Relaxed structures from a DFT study of Re on Mg's site in Mg3CdTe4 (P-43m)

They can include metastable forms and reference structures, such as a clean host or a free molecule. Learned potentials proposed many of the starting structures, and made any amorphous part.

A periodic cell (Cd6Mg17ReTe24, charge +3, atomic moments summing to 1.7 μB), relaxed in r2SCAN+rVV10 with forces of up to 0.24 eV/Å left:
48
Lattice="6.4584 -6.4584 6.4584 6.4584 -6.4584 -6.4584 6.4584 12.9167 0" pbc="T T T"
Te 11.333 -1.673 -4.8
Te 8.077 1.661 -4.759
Te 11.304 4.792 -4.761
Te 7.929 -4.727 -4.713
Mg 9.769 0.033 -3.332
Mg 9.615 6.421 -3.332
Re 6.457 -3.226 -3.216
Mg 12.942 3.14 -3.227
Mg 9.73 -6.515 -3.139
Te 4.979 -4.729 -1.731
Te 7.943 -1.733 -1.73
Te 11.311 -4.845 -1.642
Te 14.586 -1.648 -1.622
Te 11.279 1.586 -1.635
Te 4.801 1.675 -1.631
Te 14.576 4.776 -1.63
Te 8.106 4.863 -1.638
Cd 13.095 -6.357 -0.081
Mg 9.688 3.223 -0.062
Mg 9.766 -3.308 0.035
Mg 3.157 -3.155 0.033
Mg 16.151 -3.235 0.022
Cd 12.948 -0.019 -0.024
Mg 16.113 3.115 -0.014
Mg 3.269 3.338 -0.015
Cd 6.445 6.466 -0.022
Cd 6.344 0.111 0.085
Cd 13.032 6.333 0.084
Te 8.114 -4.837 1.619
Te 4.805 -1.631 1.629
Te 11.261 -1.611 1.591
Te 8.139 1.605 1.591
Te 11.236 4.844 1.589
Te 8.118 8.069 1.591
Te 11.446 -8.187 1.739
Te 14.506 1.668 1.661
Mg 6.462 -3.236 3.209
Mg 12.893 -3.147 3.231
Mg 9.711 0.004 3.225
Mg 6.542 3.203 3.227
Mg 12.83 3.245 3.225
Mg 9.669 6.451 3.225
Mg 9.644 -6.409 3.32
Te 4.832 -4.814 4.801
Te 8.092 -1.654 4.797
Te 11.259 1.633 4.84
Te 14.523 4.832 4.814
Cd 12.75 6.349 6.379

A periodic cell (Cd6Mg17ReTe24, charge +1), relaxed in r2SCAN+rVV10 with forces of up to 0.22 eV/Å left:
48
Lattice="6.4584 -6.4584 6.4584 6.4584 -6.4584 -6.4584 6.4584 12.9167 0" pbc="T T T"
Te 8.086 1.663 -4.81
Te 11.307 4.817 -4.806
Te 8 -4.725 -4.737
Mg 9.702 0.006 -3.293
Mg 9.697 6.48 -3.289
Mg 9.686 -6.456 -3.182
Re 6.466 -3.211 -3.235
Mg 12.944 3.194 -3.234
Te 4.938 -4.717 -1.728
Te 8 -1.71 -1.73
Te 11.275 1.607 -1.654
Te 8.125 4.867 -1.66
Te 8.119 -8.116 -1.619
Te 11.305 -4.84 -1.622
Te 14.57 -1.637 -1.648
Te 4.816 1.678 -1.616
Cd 6.505 -6.457 -0.014
Cd 12.982 -6.447 -0.004
Mg 9.698 -3.263 -0.006
Mg 3.235 -3.168 -0.01
Mg 16.156 -3.219 0.001
Cd 6.428 0.017 -0.009
Cd 12.928 -0.008 -0.024
Cd 19.329 0.01 0.003
Mg 9.697 3.239 -0.039
Mg 16.162 3.183 0.013
Mg 3.23 3.299 0.008
Cd 6.472 6.481 -0.031
Te 8.119 -4.837 1.637
Te 4.816 -1.603 1.639
Te 11.263 -1.622 1.599
Te 8.108 1.624 1.586
Te 14.526 1.652 1.636
Te 4.865 4.829 1.63
Te 11.28 4.862 1.585
Te 8.131 8.102 1.591
Te 11.391 -8.161 1.718
Mg 6.466 -3.222 3.216
Mg 12.909 -3.177 3.225
Mg 9.703 0.023 3.209
Mg 6.49 3.21 3.218
Mg 12.895 3.272 3.217
Mg 9.688 6.463 3.212
Mg 9.706 -6.439 3.278
Te 8.082 -8.054 4.834
Te 4.832 -4.815 4.807
Te 8.102 -1.622 4.799
Te 11.283 1.655 4.813

A periodic cell (Cd6Mg17ReTe24, charge +1, atomic moments summing to 1.6 μB), relaxed in r2SCAN+rVV10 with forces of up to 0.20 eV/Å left:
48
Lattice="6.4584 -6.4584 6.4584 6.4584 -6.4584 -6.4584 6.4584 12.9167 0" pbc="T T T"
Cd 6.42 -6.368 -6.38
Te 8.106 1.638 -4.795
Te 11.29 4.85 -4.791
Te 8.13 -4.735 -4.711
Re 6.467 -3.234 -3.29
Mg 9.756 -0.007 -3.305
Mg 9.639 6.491 -3.299
Mg 9.788 -6.485 -3.18
Mg 12.931 3.22 -3.232
Te 4.852 -4.657 -1.753
Te 8.07 -1.776 -1.775
Te 11.279 1.616 -1.651
Te 8.116 4.858 -1.657
Te 11.28 -11.235 -1.617
Te 8.105 -8.066 -1.644
Te 11.38 -4.879 -1.597
Te 14.585 -1.637 -1.644
Te 4.831 1.632 -1.647
Cd 6.45 -6.394 -0.082
Cd 6.484 -0.05 -0.087
Mg 9.76 -3.294 -0.017
Mg 16.16 -3.217 0.017
Mg 3.162 -3.138 -0.008
Cd 12.918 -0.021 -0.032
Mg 9.695 3.237 -0.028
Mg 16.088 3.206 0.006
Mg 3.314 3.285 -0.005
Cd 6.484 6.495 -0.033
Cd 12.973 -6.528 0.083
Te 8.085 -4.804 1.594
Te 4.846 -1.628 1.593
Te 11.265 -1.628 1.609
Te 8.113 1.585 1.563
Te 14.478 1.668 1.634
Te 4.919 4.813 1.635
Te 11.274 4.893 1.563
Te 8.121 8.11 1.615
Te 11.276 -8.156 1.772
Mg 6.466 -3.217 3.223
Mg 12.916 -3.197 3.22
Mg 9.688 0.006 3.228
Mg 6.535 3.18 3.221
Mg 12.857 3.297 3.218
Mg 9.706 6.479 3.23
Mg 9.602 -6.405 3.282
Te 8.113 -1.655 4.838
Te 11.273 1.654 4.818
Te 14.466 4.901 4.858

A periodic cell (Cd6Mg17ReTe24, charge +1, atomic moments summing to 3.2 μB), relaxed in r2SCAN+rVV10 with forces of up to 0.18 eV/Å left:
48
Lattice="6.4584 -6.4584 6.4584 6.4584 -6.4584 -6.4584 6.4584 12.9167 0" pbc="T T T"
Cd 12.872 6.473 -6.401
Te 8.101 1.692 -4.805
Te 11.295 4.792 -4.807
Te 8.1 -4.847 -4.642
Mg 9.806 0.103 -3.316
Mg 9.592 6.38 -3.317
Mg 9.808 -6.558 -3.181
Re 6.465 -3.216 -3.233
Mg 12.989 3.225 -3.239
Te 8.105 -1.593 -1.826
Te 11.283 8.08 -1.822
Te 14.583 -1.616 -1.657
Te 11.303 -11.24 -1.592
Te 8.167 -8.124 -1.6
Te 11.345 -4.866 -1.622
Te 4.769 1.691 -1.602
Te 11.332 1.669 -1.635
Te 8.068 4.81 -1.639
Cd 6.478 -6.463 -0.076
Mg 3.236 -3.193 -0.092
Mg 9.691 -3.243 -0.095
Cd 6.453 0.027 -0.073
Mg 16.159 -3.22 -0.028
Cd 12.927 -0.011 -0.022
Mg 9.696 3.238 -0.019
Cd 6.476 6.487 -0.022
Mg 9.715 -9.709 0.098
Cd 12.983 -6.452 0.06
Mg 3.221 3.275 0.097
Te 8.063 -4.779 1.551
Te 4.867 -1.658 1.555
Te 11.24 -1.64 1.568
Te 8.124 1.59 1.589
Te 11.266 4.893 1.584
Te 8.149 8.119 1.575
Te 14.499 1.652 1.652
Te 4.896 4.829 1.651
Te 11.291 -8.042 1.821
Mg 6.467 -3.218 3.225
Mg 12.862 -3.199 3.216
Mg 9.69 -0.03 3.231
Mg 6.525 3.196 3.221
Mg 12.863 3.283 3.216
Mg 9.705 6.51 3.232
Mg 9.58 -6.333 3.28
Te 8.044 -8.033 4.83
Te 11.275 1.632 4.803
Te 8.091 -1.655 4.864

A periodic cell (Cd6Mg17ReTe24, charge -1, atomic moments summing to 3.1 μB), relaxed in r2SCAN+rVV10 with forces of up to 0.12 eV/Å left:
48
Lattice="6.4584 -6.4584 6.4584 6.4584 -6.4584 -6.4584 6.4584 12.9167 0" pbc="T T T"
Te 8.075 -4.783 -4.786
Te 11.285 -1.625 -4.834
Te 8.075 1.629 -4.836
Te 11.307 4.824 -4.833
Mg 9.668 -6.448 -3.241
Re 6.463 -3.232 -3.234
Mg 12.908 -3.219 -3.228
Mg 9.658 -0.014 -3.235
Mg 12.929 3.23 -3.227
Mg 9.725 6.466 -3.23
Te 4.86 -4.788 -1.681
Te 8.066 -1.67 -1.681
Te 8.11 11.254 -1.65
Te 8.099 -8.099 -1.625
Te 11.267 -4.805 -1.65
Te 14.558 -1.637 -1.629
Te 4.817 1.631 -1.624
Te 11.276 1.625 -1.641
Te 8.108 4.818 -1.647
Mg 9.711 -9.684 0.009
Cd 12.841 -6.487 0.013
Mg 3.269 -3.236 -0.019
Mg 9.648 -3.231 -0.02
Mg 16.152 -3.233 0.018
Cd 0.083 0.022 0.012
Cd 6.506 -0.027 -0.034
Cd 12.908 -0.007 0.003
Mg 3.208 3.223 0.007
Mg 9.691 3.225 0.009
Cd 6.482 6.453 -0.001
Cd 12.871 6.479 -0.035
Te 8.089 -4.841 1.633
Te 4.828 -1.622 1.631
Te 11.266 -1.641 1.631
Te 8.091 1.646 1.647
Te 14.556 1.618 1.628
Te 11.287 4.807 1.649
Te 8.113 8.09 1.633
Te 11.307 -8.14 1.673
Mg 9.706 -6.477 3.216
Mg 6.459 -3.23 3.217
Mg 12.905 -3.242 3.231
Mg 9.675 -0.006 3.234
Mg 12.926 3.21 3.229
Mg 9.706 6.459 3.239
Te 4.842 -4.831 4.83
Te 8.08 -1.63 4.826
Te 11.284 1.625 4.83

A periodic cell (Cd6Mg17ReTe24, charge -3, atomic moments summing to 1.5 μB), relaxed in r2SCAN+rVV10 with forces of up to 0.15 eV/Å left:
48
Lattice="6.4584 -6.4584 6.4584 6.4584 -6.4584 -6.4584 6.4584 12.9167 0" pbc="T T T"
Te 11.335 4.83 -4.873
Te 11.247 -1.6 -4.843
Te 7.974 -4.608 -4.65
Mg 9.606 -6.386 -3.335
Mg 12.883 -3.179 -3.248
Mg 9.644 0.049 -3.224
Mg 6.43 3.164 -3.227
Mg 12.949 3.283 -3.227
Mg 9.733 6.403 -3.229
Re 6.463 -3.244 -2.976
Te 11.229 -4.761 -1.734
Te 8.08 -1.614 -1.688
Te 11.295 8.058 -1.685
Te 8.152 -8.093 -1.626
Te 14.567 -1.631 -1.648
Te 4.77 1.623 -1.622
Te 11.312 1.665 -1.631
Te 8.069 4.786 -1.637
Mg 3.31 -3.243 -0.075
Mg 9.612 -3.222 -0.077
Mg 9.795 -9.651 0.029
Cd 12.636 -6.537 0.045
Mg 16.148 -3.235 0.034
Cd 6.506 -0.022 -0.047
Cd 12.915 -0.014 0.012
Cd 0.273 0.065 0.04
Mg 3.129 3.196 0.022
Mg 9.691 3.229 0.015
Cd 6.468 6.461 0.011
Cd 12.881 6.471 -0.048
Te 8.103 -4.839 1.621
Te 14.502 -4.841 1.584
Te 11.267 -1.662 1.627
Te 4.819 -1.623 1.62
Te 14.592 1.596 1.612
Te 8.114 8.114 1.625
Te 8.091 1.674 1.666
Te 11.291 4.783 1.668
Te 11.408 -8.322 1.824
Mg 9.772 -6.535 3.123
Mg 6.461 -3.231 3.213
Mg 9.661 -0.03 3.225
Mg 12.954 3.173 3.21
Mg 9.721 6.486 3.229
Te 14.609 4.754 4.726
Te 4.865 -4.851 4.826
Te 8.055 -1.606 4.821
Te 11.274 1.623 4.811

A periodic cell (Cd6Mg17ReTe24, charge +5), relaxed in r2SCAN+rVV10 with forces of up to 0.24 eV/Å left:
48
Lattice="6.4584 -6.4584 6.4584 6.4584 -6.4584 -6.4584 6.4584 12.9167 0" pbc="T T T"
Te 11.314 -1.729 -4.777
Te 7.862 -4.698 -4.683
Te 8.041 1.638 -4.722
Te 11.31 4.804 -4.718
Mg 9.863 0.099 -3.381
Mg 9.516 6.367 -3.365
Re 6.441 -3.238 -3.221
Mg 12.943 3.114 -3.231
Mg 9.822 -6.593 -3.124
Te 5.007 -4.702 -1.771
Te 7.874 -1.767 -1.781
Te 11.308 -4.807 -1.703
Te 4.798 1.649 -1.681
Te 14.552 4.803 -1.676
Te 14.609 -1.635 -1.583
Te 11.3 1.592 -1.616
Te 8.065 4.856 -1.622
Cd 13.136 -6.258 -0.171
Mg 16.03 3.074 -0.107
Mg 9.674 3.22 -0.095
Mg 3.327 3.372 -0.106
Cd 12.961 -0.013 -0.016
Cd 6.406 6.446 -0.011
Mg 9.853 -3.328 0.069
Mg 16.139 -3.238 0.059
Mg 9.512 9.766 0.054
Cd 6.269 0.23 0.18
Cd 13.06 6.227 0.163
Te 8.097 -4.816 1.554
Te 4.806 -1.672 1.564
Te 11.26 -1.579 1.597
Te 8.174 1.602 1.596
Te 11.18 4.837 1.592
Te 8.094 8.032 1.597
Te 14.505 1.71 1.676
Te 11.48 -8.24 1.762
Mg 6.455 -3.248 3.169
Mg 12.874 -3.12 3.226
Mg 6.615 3.229 3.225
Mg 12.736 3.202 3.215
Mg 9.663 6.459 3.244
Mg 9.538 -6.355 3.333
Mg 9.689 -0.015 3.253
Te 14.494 4.782 4.748
Te 4.855 -4.799 4.803
Te 8.039 -1.681 4.803
Te 11.21 1.614 4.883
Cd 12.67 6.227 6.28

A periodic cell (Cd6Mg17ReTe24, charge -2, atomic moments summing to 2.1 μB), relaxed in r2SCAN+rVV10 with forces of up to 0.16 eV/Å left:
48
Lattice="6.4584 -6.4584 6.4584 6.4584 -6.4584 -6.4584 6.4584 12.9167 0" pbc="T T T"
Te 8.042 -4.751 -4.754
Te 11.267 -1.622 -4.838
Te 11.311 4.829 -4.845
Mg 9.639 -6.437 -3.262
Re 6.469 -3.227 -3.234
Mg 12.891 -3.21 -3.228
Mg 9.625 -0.028 -3.212
Mg 6.45 3.197 -3.224
Mg 12.928 3.245 -3.226
Mg 9.761 6.482 -3.21
Te 4.897 -4.751 -1.718
Te 11.244 -4.787 -1.661
Te 8.033 -1.702 -1.707
Te 8.111 4.817 -1.652
Te 8.132 11.238 -1.661
Te 14.554 -1.634 -1.626
Te 4.818 1.628 -1.619
Te 11.273 1.629 -1.644
Te 14.554 4.817 -1.619
Cd 12.837 6.496 -0.052
Mg 9.743 -9.652 0.021
Cd 12.791 -6.499 0.006
Mg 3.304 -3.26 -0.03
Mg 9.614 -3.21 -0.026
Mg 16.15 -3.234 0.026
Cd 0.134 0.036 0.01
Cd 6.532 -0.047 -0.046
Cd 12.907 0.003 0.012
Mg 3.178 3.193 0.016
Mg 9.689 3.224 0.013
Cd 6.481 6.443 0.006
Te 8.084 -4.847 1.637
Te 14.53 -4.838 1.611
Te 4.827 -1.619 1.637
Te 11.273 -1.646 1.636
Te 14.573 1.617 1.624
Te 8.108 8.091 1.636
Te 11.348 -8.167 1.705
Te 8.092 1.657 1.663
Te 11.284 4.792 1.664
Mg 9.733 -6.489 3.19
Mg 6.458 -3.232 3.213
Mg 9.674 -0.012 3.236
Mg 12.944 3.203 3.229
Mg 9.708 6.464 3.242
Te 4.843 -4.833 4.831
Te 8.077 -1.628 4.824
Te 11.287 1.623 4.831

A periodic cell (Cd6Mg17ReTe24, atomic moments summing to 0.7 μB), relaxed in r2SCAN+rVV10 with forces of up to 0.22 eV/Å left:
48
Lattice="6.4584 -6.4584 6.4584 6.4584 -6.4584 -6.4584 6.4584 12.9167 0" pbc="T T T"
Cd 6.465 -6.396 -6.394
Te 8.101 1.648 -4.813
Te 11.293 4.838 -4.803
Te 8.16 -4.804 -4.735
Re 6.475 -3.247 -3.379
Mg 9.677 -0.034 -3.26
Mg 9.711 6.52 -3.254
Mg 9.762 -6.498 -3.182
Mg 12.934 3.219 -3.232
Te 4.912 -4.655 -1.757
Te 8.003 -1.777 -1.78
Te 11.267 1.61 -1.657
Te 8.124 4.864 -1.664
Te 11.289 -11.252 -1.607
Te 8.103 -8.093 -1.622
Te 11.338 -4.849 -1.602
Te 14.575 -1.632 -1.648
Te 4.836 1.661 -1.628
Cd 6.435 -6.385 -0.089
Cd 6.497 -0.056 -0.09
Mg 9.684 -9.679 0.037
Mg 9.676 -3.255 -0.042
Mg 3.24 -3.174 -0.03
Mg 16.159 -3.217 0.009
Cd 12.911 -0.012 -0.019
Mg 9.694 3.239 -0.021
Mg 3.267 3.264 0.016
Cd 6.486 6.485 -0.022
Cd 12.922 -6.506 0.072
Te 8.077 -4.81 1.614
Te 4.858 -1.627 1.614
Te 11.249 -1.634 1.606
Te 8.103 1.605 1.583
Te 14.513 1.648 1.631
Te 4.882 4.835 1.636
Te 11.283 4.876 1.581
Te 8.132 8.114 1.608
Te 11.267 -8.094 1.765
Mg 6.467 -3.219 3.231
Mg 12.914 -3.198 3.215
Mg 9.683 0.008 3.228
Mg 6.496 3.197 3.22
Mg 12.895 3.283 3.213
Mg 9.71 6.481 3.229
Mg 9.635 -6.394 3.277
Te 8.051 -8.046 4.848
Te 8.1 -1.633 4.843
Te 11.285 1.653 4.813

A periodic cell (Cd6Mg17ReTe24, atomic moments summing to 2.4 μB), relaxed in r2SCAN+rVV10 with forces of up to 0.18 eV/Å left:
48
Lattice="6.4584 -6.4584 6.4584 6.4584 -6.4584 -6.4584 6.4584 12.9167 0" pbc="T T T"
Cd 6.484 -6.414 -6.367
Te 11.34 -1.613 -4.816
Te 8.091 1.684 -4.821
Te 11.301 4.798 -4.819
Te 8.107 -4.825 -4.646
Mg 9.771 0.092 -3.294
Mg 9.625 6.392 -3.291
Mg 9.792 -6.535 -3.212
Re 6.469 -3.217 -3.232
Mg 12.99 3.241 -3.236
Te 4.828 -4.821 -1.826
Te 8.106 -1.605 -1.827
Te 14.577 -1.614 -1.657
Te 11.312 -11.25 -1.585
Te 8.172 -8.117 -1.603
Te 11.336 -4.855 -1.628
Te 4.764 1.683 -1.602
Te 11.327 1.674 -1.635
Te 8.074 4.804 -1.638
Cd 6.437 -6.434 -0.121
Mg 3.264 -3.205 -0.108
Mg 9.666 -3.231 -0.109
Cd 6.497 -0.002 -0.116
Mg 16.157 -3.22 -0.02
Cd 12.911 -0.015 -0.013
Mg 9.697 3.238 0.003
Cd 6.489 6.49 -0.014
Mg 9.729 -9.692 0.101
Cd 12.904 -6.484 0.095
Mg 3.205 3.259 0.097
Te 8.057 -4.788 1.551
Te 4.875 -1.648 1.551
Te 11.231 -1.646 1.584
Te 8.106 1.602 1.602
Te 14.51 1.635 1.644
Te 11.285 4.881 1.597
Te 8.158 8.125 1.586
Te 11.286 -8.07 1.82
Mg 9.599 -6.358 3.25
Mg 6.466 -3.218 3.221
Mg 12.862 -3.218 3.221
Mg 9.672 -0.025 3.238
Mg 6.501 3.208 3.221
Mg 12.889 3.272 3.218
Mg 9.722 6.507 3.237
Te 8.053 -8.042 4.827
Te 11.279 1.632 4.804
Te 8.077 -1.642 4.87

A periodic cell (Cd6Mg17ReTe24, charge +2, atomic moments summing to 0.8 μB), relaxed in r2SCAN+rVV10 with forces of up to 0.25 eV/Å left:
48
Lattice="6.4584 -6.4584 6.4584 6.4584 -6.4584 -6.4584 6.4584 12.9167 0" pbc="T T T"
Te 8.086 1.649 -4.778
Te 11.302 4.796 -4.779
Te 7.958 -4.742 -4.736
Mg 9.746 0.006 -3.315
Mg 9.647 6.441 -3.314
Mg 9.725 -6.499 -3.165
Re 6.467 -3.229 -3.226
Mg 12.947 3.161 -3.232
Te 4.972 -4.741 -1.724
Te 7.967 -1.733 -1.726
Te 8.112 4.856 -1.651
Te 11.326 -4.865 -1.632
Te 14.583 -1.653 -1.636
Te 11.28 1.588 -1.647
Te 4.805 1.661 -1.629
Te 14.587 4.78 -1.63
Mg 9.691 3.221 -0.054
Cd 6.542 -6.528 0.023
Cd 13.044 -6.431 -0.026
Mg 9.744 -3.304 -0.001
Mg 3.189 -3.172 -0.002
Mg 16.153 -3.237 0.017
Cd 6.396 0.043 0.018
Cd 12.939 -0.026 -0.028
Cd 19.272 -0.048 -0.025
Mg 16.134 3.133 0.002
Mg 3.258 3.306 0
Cd 6.457 6.467 -0.028
Te 8.126 -4.848 1.62
Te 4.812 -1.633 1.621
Te 11.261 -1.63 1.587
Te 8.122 1.601 1.581
Te 14.509 1.65 1.648
Te 4.879 4.794 1.646
Te 11.259 4.844 1.579
Te 8.126 8.076 1.588
Te 11.429 -8.189 1.716
Mg 6.468 -3.241 3.209
Mg 12.898 -3.173 3.226
Mg 9.705 0.001 3.211
Mg 6.527 3.191 3.223
Mg 12.853 3.251 3.22
Mg 9.681 6.446 3.214
Mg 9.671 -6.44 3.296
Te 4.831 -4.822 4.803
Te 8.104 -1.655 4.798
Te 11.264 1.633 4.825
Te 14.522 4.842 4.822

A periodic cell (Cd6Mg17ReTe24, charge +2, atomic moments summing to 2.5 μB), relaxed in r2SCAN+rVV10 with forces of up to 0.24 eV/Å left:
48
Lattice="6.4584 -6.4584 6.4584 6.4584 -6.4584 -6.4584 6.4584 12.9167 0" pbc="T T T"
Te 8.097 1.634 -4.767
Te 11.284 4.819 -4.764
Te 8.126 -4.783 -4.688
Re 6.462 -3.249 -3.315
Mg 9.765 -0.01 -3.312
Mg 9.619 6.465 -3.307
Mg 9.804 -6.543 -3.154
Mg 12.928 3.175 -3.226
Te 8.017 -1.791 -1.768
Te 4.884 -4.662 -1.748
Te 11.275 -11.247 -1.616
Te 8.107 -8.106 -1.64
Te 11.364 -4.895 -1.599
Te 14.587 -1.653 -1.633
Te 4.818 1.645 -1.649
Te 11.275 1.59 -1.64
Te 8.109 4.857 -1.645
Cd 6.505 -6.471 -0.03
Cd 13.031 -6.484 0.042
Mg 9.767 -3.314 0
Mg 16.153 -3.236 0.025
Cd 6.413 0.007 -0.029
Cd 12.931 -0.031 -0.026
Cd 19.262 0.012 0.038
Mg 9.689 3.223 -0.043
Mg 16.084 3.17 0.012
Mg 3.31 3.29 -0.001
Cd 6.461 6.475 -0.024
Mg 9.598 9.773 0.01
Te 8.077 -4.807 1.595
Te 4.843 -1.658 1.595
Te 11.26 -1.633 1.601
Te 8.124 1.568 1.565
Te 11.253 4.883 1.562
Te 8.114 8.088 1.607
Te 14.475 1.667 1.653
Te 4.909 4.784 1.656
Te 11.271 -8.137 1.8
Mg 6.461 -3.232 3.232
Mg 12.909 -3.178 3.223
Mg 9.693 -0.013 3.232
Mg 6.547 3.164 3.23
Mg 12.829 3.281 3.223
Mg 9.687 6.466 3.233
Mg 9.571 -6.38 3.312
Te 8.107 -1.673 4.84
Te 11.259 1.637 4.827
Te 14.463 4.883 4.856

A periodic cell (Cd6Mg17ReTe24, charge +4, atomic moments summing to 0.9 μB), relaxed in r2SCAN+rVV10 with forces of up to 0.25 eV/Å left:
48
Lattice="6.4584 -6.4584 6.4584 6.4584 -6.4584 -6.4584 6.4584 12.9167 0" pbc="T T T"
Te 11.311 -1.686 -4.783
Te 7.922 -4.693 -4.677
Te 8.054 1.662 -4.747
Te 11.327 4.787 -4.745
Mg 9.785 0.063 -3.342
Mg 9.597 6.388 -3.341
Re 6.457 -3.227 -3.205
Mg 12.95 3.118 -3.222
Mg 9.748 -6.549 -3.126
Te 11.289 -4.812 -1.675
Te 4.983 -4.704 -1.748
Te 7.935 -1.752 -1.747
Te 14.609 -1.641 -1.609
Te 11.29 1.581 -1.627
Te 4.801 1.689 -1.634
Te 14.576 4.767 -1.635
Te 8.09 4.868 -1.632
Cd 13.121 -6.278 -0.146
Mg 9.686 3.223 -0.091
Mg 16.153 -3.236 0.039
Cd 12.961 -0.021 -0.022
Mg 16.115 3.095 -0.047
Mg 3.271 3.362 -0.041
Cd 6.429 6.464 -0.016
Mg 9.782 -3.305 0.053
Cd 6.304 0.19 0.148
Mg 9.594 9.765 0.052
Cd 13.072 6.254 0.151
Te 8.112 -4.834 1.607
Te 4.81 -1.635 1.614
Te 11.265 -1.598 1.589
Te 8.168 1.614 1.597
Te 11.205 4.835 1.594
Te 8.113 8.057 1.589
Te 14.534 1.68 1.669
Te 11.447 -8.224 1.776
Mg 6.467 -3.234 3.191
Mg 12.886 -3.126 3.232
Mg 9.711 -0.007 3.234
Mg 6.571 3.223 3.223
Mg 12.803 3.221 3.214
Mg 9.67 6.464 3.231
Mg 9.631 -6.373 3.333
Te 4.863 -4.814 4.797
Te 8.067 -1.651 4.798
Te 14.542 4.801 4.772
Te 11.242 1.628 4.853
Cd 12.717 6.259 6.304

A periodic cell (Cd12Mg35ReTe48, charge +3, atomic moments summing to 1.6 μB), relaxed in r2SCAN+rVV10:
96
Lattice="6.4584 12.9167 6.4584 6.4584 6.4584 -12.9167 -6.4584 12.9167 -6.4584" pbc="T T T"
Te 1.46 21.108 -17.635
Mg 3.277 19.329 -16.059
Te 1.634 17.695 -14.568
Te 4.785 27.431 -14.525
Mg 3.255 16.131 -12.89
Mg 3.278 22.516 -12.863
Cd 0.165 19.234 -12.767
Te 1.655 14.52 -11.274
Te -1.647 17.724 -11.281
Te 4.806 17.774 -11.288
Te 8.083 21.042 -11.285
Te 4.804 24.197 -11.301
Te 8.098 27.443 -11.274
Te 5.013 11.176 -11.165
Te 8.092 14.599 -11.237
Te 1.626 21.037 -11.232
Re 6.463 9.677 -9.678
Mg 0.004 16.12 -9.661
Mg 6.458 16.239 -9.678
Mg 9.655 19.391 -9.715
Mg 6.455 22.616 -9.675
Mg 3.225 25.793 -9.66
Mg 6.454 28.986 -9.682
Mg 3.19 12.959 -9.593
Mg 3.245 19.38 -9.639
Mg -0.009 22.602 -9.602
Te 5.001 8.194 -8.179
Te 7.907 11.178 -8.189
Te 1.622 11.272 -8.101
Te -1.665 14.531 -8.064
Te 4.826 14.601 -8.116
Te 1.615 17.744 -8.088
Te 8.099 17.784 -8.068
Te 4.819 21.041 -8.075
Te 1.627 24.198 -8.059
Te 8.112 24.209 -8.058
Te 4.818 27.439 -8.084
Cd 12.741 19.241 -6.596
Mg 9.658 16.143 -6.472
Mg -3.175 16.225 -6.493
Cd 6.433 19.398 -6.453
Mg 9.633 22.527 -6.491
Mg 3.227 29.038 -6.472
Mg 3.186 9.777 -6.41
Cd 0.017 12.938 -6.437
Mg 3.224 16.195 -6.438
Cd 0.013 19.396 -6.445
Mg 3.208 22.598 -6.428
Cd 6.439 25.816 -6.436
Cd 6.29 13.074 -6.306
Te 1.654 8.092 -4.849
Te -1.655 11.308 -4.833
Te 4.828 11.26 -4.781
Te 1.668 14.55 -4.829
Te 8.119 14.543 -4.806
Te -1.622 17.722 -4.802
Te 11.278 17.702 -4.792
Te 4.844 17.753 -4.809
Te 1.619 21.011 -4.791
Te 8.08 21.039 -4.792
Te 4.805 24.2 -4.808
Mg 9.643 19.344 -3.307
Mg -3.184 19.411 -3.306
Mg 3.25 6.479 -3.235
Mg 0.012 9.711 -3.248
Mg 3.227 12.937 -3.189
Mg 0.052 16.143 -3.229
Mg 6.48 16.176 -3.212
Mg 3.225 19.371 -3.225
Mg -0.04 22.583 -3.219
Mg 6.405 22.608 -3.217
Mg 3.208 25.829 -3.235
Te 1.639 4.799 -1.664
Te -1.629 14.571 -1.655
Te -1.639 8.086 -1.648
Te 4.795 8.086 -1.598
Te 1.621 11.29 -1.63
Te 4.849 14.566 -1.641
Te 1.642 17.739 -1.634
Te 8.133 17.783 -1.617
Te 4.803 21.015 -1.628
Te 1.632 24.187 -1.619
Cd 0.182 6.613 -0.134
Mg 3.241 9.735 0.01
Cd 0.012 12.933 0.013
Cd 6.444 12.923 0.007
Mg 3.235 16.141 -0.016
Cd 0.016 19.356 -0.001
Cd 6.438 19.389 -0.011
Mg 3.219 22.584 0.019
Te 8.1 14.548 1.629
Te 4.826 17.743 1.613
Te 4.821 11.3 1.66
Mg 6.458 16.148 3.163
Mg 3.234 19.342 3.217
Te 4.819 14.59 4.795
